Computed values

We ran HSE06 on oxygen interstitial in melt-quenched amorphous InGaZnO4 (3 K/ps) (site whose q = 0 relaxed structure is a peroxide, cation distances 2.05 Å (Zn), 2.24 Å (In) and 2.26 Å (In) for one O, 2.13 and 2.17 Å (both In) for the other, n-type limit with E_F at the CBM, ½O2 reservoir) (remark: a learned potential made the glass; not checked against measurements, and a related check on crystals missed; one site in one model) and found that its formation energy (charge 0) is 1.02 eV.
We ran RPBE//rev-vdW-DF2 on adsorbed RuF2 on the Ru/Si-terminated (110) surface of CsCl-type RuSi (remark: the same calculation in rev-vdW-DF2 missed its lab check) and found that its formation energy (against Ru(s), HF(g) and H2(g)) is 1.26 eV.
When interstitial F in amorphous In-Zn oxide (In:Zn = 1:5) (at a site where it rests at charge -1 as a fluoride ion, with F bonded to Zn at 2.06 Å, Zn at 2.07 Å, Zn at 2.08 Å, Fermi level at the conduction band minimum, against ½F2) is calculated with r2SCAN (remark: a learned potential made the glass; not checked against measurements; one site in one model), the formation energy (charge -1) is -3.29 eV.
When oxygen interstitial defect in amorphous In-Ga-Zn oxide of metal composition In:Ga:Zn = 5:1:6 (Fermi level at the CBM, chemical potential set by ½O2, site forming a peroxide-type O–O dimer in the 0 charge state, one atom with bond lengths of 2.04 Å to Zn and 2.22 Å to In, the other 2.36, 2.44 and 2.47 Å to In) is calculated with r2SCAN (remark: a learned potential made the glass; not checked against measurements, and a related check on crystals missed; one site in one model; includes a lasting rearrangement of the glass), the formation energy (charge -2) is -0.62 eV.
We ran rev-vdW-DF2 on P2 adsorbed on Si-terminated NbSi2(10-12) (remark: this method missed its lab check; the surface itself rearranges) and found that its formation energy (against PH3(g) and H2(g)) is -2.75 eV.
We ran optB88-vdW//rev-vdW-DF2 on O adatom on N/Ti-terminated TiN(100) (remark: the same calculation in rev-vdW-DF2 missed its lab check) and found that its formation energy (against H2O(g) and H2(g)) is -0.82 eV.
We ran r²SCAN+rVV10//rev-vdW-DF2 on N adatom on Ir(111) precovered with 3.9 C atoms per nm² (surface cell area 1.03 nm²) (remark: the same calculation in rev-vdW-DF2 missed its lab check on clean surfaces; the search may have missed a lower arrangement of the layer) and found that its formation energy (against NH3(g) and H2(g)) is 1.14 eV and its change in adsorption energy from the clean surface (positive if weaker) is 0.62 eV.
When SiClOCH3 on Si-terminated TaSi2(10-12) is calculated with r²SCAN+rVV10//rev-vdW-DF2 (remark: the same calculation in rev-vdW-DF2 missed its lab check), the formation energy (against CH4(g), H2O(g), SiH4(g), HCl(g) and H2(g)) is -1.26 eV.
When Ti(CH3)2Cp adsorbed on Al-terminated Al3Ti(110) is calculated with r²SCAN+rVV10//rev-vdW-DF2 (remark: the same calculation in rev-vdW-DF2 missed its lab check; may include the slab's own magnetism), the formation energy (against Ti(s), CH4(g) and H2(g)) is 5.64 eV.
We ran optB88-vdW//rev-vdW-DF2 on AlHCl adsorbate on Al-terminated γ-TiAl (110) (remark: the same calculation in rev-vdW-DF2 missed its lab check; some starts fell apart, so it may be short-lived) and found that its formation energy (against Al(s) and HCl(g)) is -2.13 eV.
When SiH3/C54-TiSi2(111) (Si termination, Br precoverage 8.8 nm⁻²) (surface cell area 1.36 nm²) is calculated with rev-vdW-DF2 (remark: this method missed its lab check on clean surfaces; the surface itself rearranges; an adsorbed state may be short-lived; the layer has a lower arrangement that the search missed; the search may have missed a lower arrangement of the layer; may include a further rebuilding of the surface; the layer is metastable), the formation energy (against SiH4(g) and H2(g)) is 0.33 eV and the change in adsorption energy from the clean surface (positive if weaker) is 0.73 eV.
When Mo(N(CH3)2) adsorbed on Mo(110) is calculated with rev-vdW-DF2 (remark: this method missed its lab check), the formation energy (against Mo(s), CH4(g), NH3(g) and H2(g)) is 1.78 eV.
We ran r²SCAN+rVV10//rev-vdW-DF2 on CCHCCO on Ru(10-15) (remark: the same calculation in rev-vdW-DF2 missed its lab check) and found that its formation energy (against CH4(g), H2O(g) and H2(g)) is 4.87 eV.
We ran r²SCAN+rVV10//rev-vdW-DF2 on SiHI on the mixed cobalt/silicon-terminated CoSi (100) surface (remark: the same calculation in rev-vdW-DF2 missed its lab check; a bond is so stretched that an adsorbate may be little more than its pieces; the slab's lower magnetic state isn't used) and found that its formation energy (against SiH4(g), HI(g) and H2(g)) is -2.40 eV.
We ran RPBE//rev-vdW-DF2 on SiClN(CH3)2(ads) on Si-terminated MoSi2(112), tetragonal phase (remark: the same calculation in rev-vdW-DF2 missed its lab check) and found that its formation energy (against CH4(g), NH3(g), SiH4(g), HCl(g) and H2(g)) is 1.14 eV.
We ran optB88-vdW//rev-vdW-DF2 on the Mo((CH3)3CN)2 adsorbate on the Si-terminated Mo3Si(110) slab (remark: the same calculation in rev-vdW-DF2 missed its lab check) and found that its formation energy (against Mo(s), CH4(g), NH3(g) and H2(g)) is 3.86 eV.
We ran RPBE//rev-vdW-DF2 on Rh(CO) adsorbed on Rh(211) (remark: the same calculation in rev-vdW-DF2 missed its lab check) and found that its formation energy (against Rh(s), CH4(g), H2O(g) and H2(g)) is 1.35 eV.
When Cu(P(CH3)3)Cp adsorbed on Al-terminated θ-CuAl2(001) is calculated with rev-vdW-DF2 (remark: this method missed its lab check), the formation energy (against Cu(P(CH3)3)Cp(g)) is -1.77 eV and the formation energy (against Cu(s), CH4(g), PH3(g) and H2(g)) is 5.94 eV.
When atomic H adsorbed on Ni/Si-terminated NiSi(111) precovered with 1.3 (Cp) per nm² (surface cell area 1.54 nm²) is calculated with r²SCAN+rVV10//rev-vdW-DF2 (remark: the same calculation in rev-vdW-DF2 missed its lab check on clean surfaces), the formation energy (against H2(g)) is -0.75 eV.
We ran r2SCAN on interstitial molecular O2 in amorphous gallium zinc oxide (Ga:Zn = 1:2) (vs. gas-phase O2, Fermi level set to the CB edge, site by a void, relaxed structure for q = 0: triplet O2, zero metal coordination on each O) (remark: a learned potential made the glass; not checked against measurements, and a related check on crystals missed; without dispersion; one site in one model; includes a lasting rearrangement of the glass) and found that its formation energy (charge -2) is -0.95 eV.
When CC(O)CHC(CF2)O on Cu(111) is calculated with rev-vdW-DF2 (remark: this method missed its lab check), the formation energy (against CH4(g), H2O(g), HF(g) and H2(g)) is 10.57 eV.
We ran rev-vdW-DF2 on SiHI2(ads) on HfSi(210) (Si-term., b < c < a) (remark: this method missed its lab check; an adsorbate has partly split) and found that its formation energy (against HI(g), SiH4(g) and H2(g)) is -3.62 eV.
When a peroxo species hosting self-trapped holes (charge state +2) in amorphous In-Ga-Zn-O (cation composition 3:1:2) (on atoms within a few Å of an O site at the top of the valence band, originally bonded to Zn at 1.97 Å, Zn at 1.99 Å, In at 2.09 Å, Zn at 2.17 Å, Fermi level at the conduction band minimum, against the perfect film) is calculated with DD-PBE0 (remark: a learned potential made the glass; not checked against measurements, and a related check on crystals missed; one site in one model), the formation energy (charge +2) is 3.72 eV.
When interstitial molecular H2 in amorphous gallium zinc oxide (Ga:Zn = 1:5) (averaged over sites bordering voids, Fermi level at the bottom of the conduction band, H2 gas as reference) is calculated with HSE06 (relaxed in HSE06) (remark: a learned potential made the glass; not checked against measurements), the formation energy (charge 0, where H2 stays whole) is 0.17 eV.